Computed values

Calculations on Ba3NiO4 [R-3] with r2SCAN+U yield a formation energy from the elements of -2.4 eV per atom.

With r2SCAN+rVV10, we obtain for the (110) surface plane of cubic antiperovskite Sr$_{3}$BiN (remark: may be polar) a surface energy γ of 1.4 J/m².